DFT (r2SCAN) gives SnZr2Sc (space group Cmcm) a colour parameter L* of 78, an a* (CIELAB colour) of 2, a CIE 1976 b* coordinate of 3 and a chroma (C*ab) of 4. DFT (r2SCAN) gives TaP (space group P-6m2) an unscreened Drude plasma energy of 2.16 eV, a minimum principal-axis bare plasma energy ħω_p,min of 1.94 eV, a lowest plasmon energy of 21.58 eV, a percentage of solar radiation absorbed by an opaque slab of 52 %, a VLT (10 nm film) of 21 % and an energy width ΔE of the hyperbolic window of 0.00 eV. r²SCAN+U gives Cr3Ti4(PO4)6 (space group P-1) a Cr 3d orbital occupancy per atom of 4.4, an occupied Cr 3d band center relative to the valence band maximum of -1.53 eV, a Ti 3d orbital occupancy per atom of 2.1, an occupied Ti 3d band center relative to the valence band maximum of -3.47 eV, a P 3p orbital occupancy per atom of 1.0 and an occupied P 3p band center relative to the valence band maximum of -7.66 eV. r²SCAN+rVV10 predicts that C14H26N2O8 (space group C2) has a minimum hydrogen–nitrogen bond distance d_min of 1.04 Å, a minimum hydrogen–oxygen bond distance d_min of 1.05 Å, a minimum carbon–hydrogen bond distance d_min of 1.09 Å and a minimum carbon–oxygen bond distance d_min of 1.23 Å. r²SCAN+rVV10 gives TmBaLiCl6 (space group P-31c) a minimum lithium–chlorine bond distance d_min of 2.56 Å, a minimum thulium–chlorine bond distance d_min of 2.59 Å and a minimum barium–chlorine bond distance d_min of 3.06 Å. DFT (r2SCAN) predicts that NpAcLaN4 (space group I4mm) has an E_form of -1.5 eV/atom. DFT (r2SCAN) predicts that KH2C10O8S4 (space group P-1) has an interband ε2 at 3 eV of 1.3 and an interband ε2 at 5 eV of 3.2. r²SCAN+rVV10 predicts that ordered Cs0.8Rb0.2H (space group R-3m) has a conduction-band effective mass of 0.50 m₀. DFT (r2SCAN) gives YbNiC2 (space group Amm2) a magnetic moment on the ytterbium atom of 0.33 μ_B and a magnetic moment on the nickel atom of 0.03 μ_B. DFT (r2SCAN) gives ordered FeAs1.5P0.5 (space group Pm) a calculated minimum vertical gap between the valence and conduction bands of 0.72 eV. DFT (r2SCAN) predicts that NiLaC (space group P-1) has a La 5d orbital occupancy per atom of 2.1, a band center ε_5d − EF of occupied La states of -2.55 eV, a La 4f orbital occupancy per atom of 0.2, a band center ε_4f − EF of occupied La states of -1.94 eV, a Ni 3d orbital occupancy per atom of 8.8 and a band center ε_3d − EF of occupied Ni states of -2.17 eV. DFT (r2SCAN) gives Mo2YLaSi2C (space group Cm) an avg. Bader vol. (La) of 20.9 Å^3, an avg. Bader vol. (Y) of 15.6 Å^3, an avg. Bader vol. (Mo) of 17.8 Å^3, an avg. Bader vol. (Si) of 21.7 Å^3 and an avg. Bader vol. (C) of 14.5 Å^3.